First-principles data

dirubidium pentafluoroaluminate (Rb2AlF5) (P4/mmm) | r2SCAN meta-GGA | minimum Al–F interatomic distance: 1.79 angstrom | minimum Rb–F interatomic distance: 2.91 angstrom
Sc4Bi2AsSe (P2/m) | r2SCAN meta-GGA | 3d-projected electron count per Sc site in the occupied bands: 1.8 | Sc 3d-band center vs. EF (occupied states): -2.69 eV | 6s-projected electron count per Bi site in the occupied bands: 1.7 | Bi 6s-band center vs. EF (occupied states): -11.25 eV | 6p-projected electron count per Bi site in the occupied bands: 3.9 | Bi 6p-band center vs. EF (occupied states): -2.70 eV
Li2SrNpBr8 (P-1) | r2SCAN+U | computed bandgap: 1.97 eV
Ca3Pd7B2 (R-3m) | r2SCAN meta-GGA | ε2^inter(0.5 eV): 50 | ε2^inter(0.75 eV): 48 | ε2^inter(1 eV): 49 | ε2^inter(1.25 eV): 34 | ε2^inter(1.5 eV): 23 | ε2^inter(2 eV): 18
Pb2BiFeO6 (C2/m) | r2SCAN+U shifted to the HSE06 gap | static index of refraction (electronic only): 2.62 | optical dielectric constant: 6.87 | 589 nm refractive index: 2.94 | Δn(λ → ∞): 0.119 | birefringence value (Δn) at λ = 589 nm: 0.247 | direct optical absorption onset E_onset at 1 μm⁻¹: 2.17 eV
Ruddlesden–Popper Li2SrTa2O7 (I4/mmm) | r2SCAN meta-GGA | magnitude of CQ(Sr): 2.47 MHz | max. NQR freq. (Sr): 0.411 MHz | principal EFG component Vzz at the Ta site: -10.7 ×10²¹ V/m² | Ta-site field-gradient asymmetry parameter: 0.00 | magnitude of CQ(Ta): 818 MHz | max. NQR freq. (Ta): 175 MHz
C17H18N2OS (P-1) | r2SCAN+rVV10 | electron band mass: 6.00 m_e
La6Pd5Ag (Immm) | r2SCAN meta-GGA | σ_abs/V for a small spherical nanoparticle in water at λ = 400–700 nm: 19 μm²/μm³ | σ_abs/V for a small spherical nanoparticle in water at λ = 700–1350 nm: 10 μm²/μm³